First-principles data

gallium zinc oxide (amorphous, 5 Ga per 1 Zn), Ga atom (bonded to 4 O; to 5 O without the defect; 3.90 Å from the defect) at an O vacancy with one H 2.1 Å away (charge -1; as H on metal; the missing O was bonded to 3 Ga; the metals nearest to the vacant site are Ga at 1.5 Å, Ga at 1.6 Å, Ga at 2.1 Å, Ga at 3.2 Å and Zn at 3.3 Å); LAK on r²SCAN geometries (remark: such values missed their lab check; a learned potential made the glass; metals trap two of the electrons; the sign means little, as η is near 1); quadrupole coupling C_Q of ⁷¹Ga: -18.5 MHz
amorphous phase of In-Ga-Zn-O with 1:4:1 cation stoichiometry, Ga atom (bonded to 4 O; 3.54 Å from the defect) at an O vacancy holding one H (charge +1; as H on metal; the missing O was bonded to 2 Ga and 1 Zn; nearest metals Ga at 1.7 Å, Ga at 2.2 Å, Zn at 2.7 Å, Ga at 2.9 Å and Ga at 3.5 Å); LAK on r²SCAN geometries (remark: such values missed their lab check; a learned potential made the glass; the sign means little, as η is near 1); quadrupole coupling C_Q of ⁷¹Ga: 17.0 MHz